Computed values

| Compound | Symmetry | System | Theory | Remark | Result | measured |
|---|---|---|---|---|---|---|
| BaLa₃Pd | Pm-3m, no. 221 | - | DFT (PBEsol) | - | electronic density of states near the Fermi level (within about 0.2 eV) 2.341 states/eV per atom; arithmetic mean of the Voigt and Reuss shear moduli 6.31 GPa; Hill Young's modulus EH 17.85 GPa; second-order elastic constant C11 47.43 GPa; second-order elastic constant C12 27.73 GPa; second-order elastic constant C44 4.65 GPa | - |
| BaSi2 | P6/mmm | - | DFT (PBEsol) | - | electronic density of states near the Fermi level (within about 0.2 eV) 0.582 states/eV per atom; mean Fermi velocity ⟨vF⟩ 5.675 10⁵ m/s; arithmetic mean of the Voigt and Reuss shear moduli 30.86 GPa; Hill Young's modulus EH 78.39 GPa; relative total energy (P-3m1 phase taken as zero) 20.29 meV per atom; ν (Hill average) 0.270 | - |
| Cd₅SSe₂Te₂ | R3m, no. 160 | - | DFT-LDA | - | electronic density of states near the Fermi level (within about 0.2 eV) 0.237 states/eV per atom | - |
| CaPdAg₄ | F-43m, no. 216 | -1% isotropic strain within the (111) plane | SCAN | - | electronic density of states near the Fermi level (within about 0.2 eV) 0.259 states/eV per atom | - |
| SnGe₃ | R3m, no. 160 | +1% isotropic strain within the (0001) plane | TPSS | - | electronic density of states near the Fermi level (within about 0.2 eV) 0.063 states/eV per atom | - |
| Cr7Ir | I4/mmm | - | PBEsol+SOC | doubtful | electronic density of states near the Fermi level (within about 0.2 eV) 0.883 states/eV per atom; maximum local spin moment 1.746 μB; highest atom-resolved orbital moment mL in absolute value 0.095 μB | - |
| FeGaGe | F-43m, no. 216 | - | HSE06 hybrid DFT | - | electronic density of states near the Fermi level (within about 0.2 eV) 0.702 states/eV per atom; mean Fermi velocity ⟨vF⟩ 5.436 10⁵ m/s | - |
| Nb₃TiC₂N₂ | Pmm2, no. 25 | fixed Nb₃VC₂N₂ cell | HSE06 hybrid DFT | - | electronic density of states near the Fermi level (within about 0.2 eV) 0.305 states/eV per atom | - |
| Al₂B | P-3m1, no. 164 | - | HISS | - | electronic density of states near the Fermi level (within about 0.2 eV) 0.212 states/eV per atom | - |
| BaAs₂ | P2₁/m, no. 11 | fixed CaAs₂ cell | r2SCAN meta-GGA | - | electronic density of states near the Fermi level (within about 0.2 eV) 0.134 states/eV per atom | - |
| CaLaPdAu | Amm2, no. 38 | fixed CaLaPdCu cell | r2SCAN meta-GGA | - | electronic density of states near the Fermi level (within about 0.2 eV) 0.612 states/eV per atom; mean Fermi velocity ⟨vF⟩ 4.573 10⁵ m/s; ħω_p (directional average) 4.091 eV; direction-averaged ρλ 15.39 10⁻¹⁶ Ω m² | - |
| ZrNbSb | I4/mmm, no. 139 | ε_biax = +2% in the (100) plane, all other strains zero | HSE06 hybrid DFT | - | electronic density of states near the Fermi level (within about 0.2 eV) 0.481 states/eV per atom; strain energy per atom 15.32 meV per atom; ⟨σ∥⟩ (tension positive) 5.627 GPa | - |
| AgInSe2 | R-3m | - | DFT-LDA | - | electronic density of states near the Fermi level (within about 0.2 eV) 0.366 states/eV per atom; mean Fermi velocity ⟨vF⟩ 4.255 10⁵ m/s | - |
| Ir₂Rh₂Cu | Cm, no. 8 | external pressure of 20 GPa | SG4 | - | electronic density of states near the Fermi level (within about 0.2 eV) 0.895 states/eV per atom | - |
| L21 Co₂MnGa | - | - | WC | - | electronic density of states near the Fermi level (within about 0.2 eV) 0.579 states/eV per atom; mean Fermi velocity ⟨vF⟩ 1.894 10⁵ m/s; electron spin polarization in an energy window around EF 73.45 %; maximum local spin moment 2.622 μB | ordered moment = 3 μB (L21, for Mn) |
| Sr2Fe2OS2Cl2 | I4/mmm | - | DFT-LDA | - | electronic density of states near the Fermi level (within about 0.2 eV) 0.562 states/eV per atom; electron spin polarization in an energy window around EF -69.93 %; maximum local spin moment 3.351 μB | - |
| TiNiPt₅ | P4/mmm, no. 123 | - | optB86b-vdW+SOC | - | electronic density of states near the Fermi level (within about 0.2 eV) 1.381 states/eV per atom; maximum local spin moment 0.139 μB; highest atom-resolved orbital moment mL in absolute value 0.021 μB | - |
| Ti₂AuC | R-3m, no. 166 | - | SOGGA | - | electronic density of states near the Fermi level (within about 0.2 eV) 0.816 states/eV per atom; mean Fermi velocity ⟨vF⟩ 2.556 10⁵ m/s | - |
| LaCuAl₂Ga | I4mm, no. 107 | -1.5% isotropic strain within the (001) plane | r2SCAN meta-GGA | - | electronic density of states near the Fermi level (within about 0.2 eV) 0.267 states/eV per atom; strain energy per atom 3.543 meV per atom; ⟨σ∥⟩ (tension positive) -2.018 GPa | - |
| Ti3MoSi2 | P4/mmm | - | mBEEF | - | electronic density of states near the Fermi level (within about 0.2 eV) 0.584 states/eV per atom | - |
| MoP2 | Cmc21 | +6.75% shear strain between [001] and [010] | DFT-LDA | - | electronic density of states near the Fermi level (within about 0.2 eV) 0.186 states/eV per atom; strain energy per atom 32.88 meV per atom; σ_shear 10.82 GPa | - |
| CaAuB | P-6m2, no. 187 | - | DFT (PBEsol) | - | electronic density of states near the Fermi level (within about 0.2 eV) 0.616 states/eV per atom; ħω_p (directional average) 6.456 eV; unscreened plasma energy in the basal plane 7.501 eV; intraband plasma frequency ωp (E ∥ c) 3.537 eV; direction-averaged ρλ 9.008 10⁻¹⁶ Ω m²; basal-plane resistivity scaling figure of merit (ρ0λ) 7.164 10⁻¹⁶ Ω m² | - |
| AgPt | P4/nmm | on the lattice of RuPt | HSE06 hybrid DFT | - | electronic density of states near the Fermi level (within about 0.2 eV) 0.387 states/eV per atom; mean Fermi velocity ⟨vF⟩ 8.536 10⁵ m/s | - |
| YRhAl5 | P4/mmm | - | BLYP | - | electronic density of states near the Fermi level (within about 0.2 eV) 0.275 states/eV per atom | - |
| LaCoP | I4₁md, no. 109 | +1.6% isotropic strain within the (001) plane | BEEF-vdW | - | electronic density of states near the Fermi level (within about 0.2 eV) 1.057 states/eV per atom; strain energy per atom 5.091 meV per atom; ⟨σ∥⟩ (tension positive) 2.611 GPa | - |
| SrRuIrSe₆ | P312, no. 149 | - | PBEsol+SOC | - | electronic density of states near the Fermi level (within about 0.2 eV) 0.476 states/eV per atom | - |
| WRu₂Li | Fm-3m, no. 225 | - | DFT (PBEsol) | - | electronic density of states near the Fermi level (within about 0.2 eV) 0.725 states/eV per atom; mean Fermi velocity ⟨vF⟩ 4.104 10⁵ m/s; ħω_p (directional average) 5.096 eV; direction-averaged ρλ 8.351 10⁻¹⁶ Ω m² | - |
| SrAlZn₂Si₂ | P-3m1, no. 164 | fixed SrMgZn₂Si₂ cell | DFT-LDA | - | electronic density of states near the Fermi level (within about 0.2 eV) 0.286 states/eV per atom | - |
| Zr₂Pt₂GaAl | P-6m2, no. 187 | - | LAK | - | electronic density of states near the Fermi level (within about 0.2 eV) 0.569 states/eV per atom | - |
| La₃YAs₄ | Cmmm, no. 65 | - | WC | - | electronic density of states near the Fermi level (within about 0.2 eV) 0.100 states/eV per atom | - |
| ZrNiCu4 | F-43m | - | AM05 | - | electronic density of states near the Fermi level (within about 0.2 eV) 0.418 states/eV per atom | - |
| Ru₂Ir₃Ag | P4/mmm, no. 123 | - | DFT-LDA | - | electronic density of states near the Fermi level (within about 0.2 eV) 0.798 states/eV per atom | - |